{"formula": "PdCuZnAl(110) slab", "sg": "F-43m", "case": "10.6 Å thick", "xc": "HSE06", "work function [eV]": 4.77}
{"formula": "LiBeN(001) slab", "sg": "P21/c", "case": "4.7 Å thick", "xc": "HSE06", "ionisation energy [eV]": 5.59}